[r²SCAN+rVV10] mercury scandium tin sulfide (HgSc2SnS6) (space group I4_1/amd): density = 4.33 g/cm³, energy above competing phases = 45 meV/atom, cohesive energy = 4.38 eV/atom
[r2SCAN meta-GGA] InBO3 (space group R32): density = 5.24 g/cm³, energy above competing phases = 84 meV/atom, cohesive energy = 5.63 eV/atom